## cinnabar-type CdTe, Ni-on-Cd substitution, substituted fraction x = 1/12
r²SCAN+rVV10 results
net magnetic moment of the simulation cell (spin only): 2 μ_B
maximum atom-resolved spin moment: 1.348 μ_B

## GaTa4Te4S4 (space group F-43m, #216)
PET-MAD-S 1.6 (machine-learned potential) results
atomic volume: 25.2 Å3/atom